Within DFT-r2SCAN, RbMgBiCl6 [P312] (at 3 GPa) is found to have a calculated band gap of 4.37 eV.
Within DFT-PBEsol, In2Mn7O6 [C2/m] is found to have a calculated band gap of 0.00 eV.
Sn4Rh5CoLa4 [Pm] was studied in DFT-HSE06, where its calculated band gap equals 0.00 eV.
Within vdW-DF2, Sn8Ir [P-62m] is found to have a density of states within about 0.2 eV of the Fermi level of 0.645 states/eV per atom.